## monoclinic zirconium oxide (P21/c), interstitial H next to interstitial H, charge -1, spin 1/2, about C1 symmetry, nucleus: Zr with 7 O at 2.04 to 2.31 Å, 4.01 Å from the atom with the most spin
r²SCAN on HSE06 geometries results
remark: hardly checked against measurements for such a metal; this charge is never the stable one; the orbital term is left out, and may be large; the isotropic part lacks core polarization; in a test radical the isotropic part was over 25% off the all-electron value
axial ⁹¹Zr hyperfine coupling b (A∥ = a + 2b): 0.85 MHz

## HfZrO4 (Pc), vacancy of O next to a vacancy of Zr, polar orthorhombic phase, Hf and Zr in alternate (001) planes, charge -1, spin 1/2, on the O site with 1 Hf and 2 Zr at a mean 2.11 Å, about C1 symmetry, nucleus: Zr with 7 O at 2.07 to 2.27 Å, 3.79 Å from the atom with the most spin
DD-PBE0 on HSE06 geometries results
remark: this charge is never the stable one; the isotropic part lacks core polarization
axial ⁹¹Zr hyperfine coupling b (A∥ = a + 2b): -1.30 MHz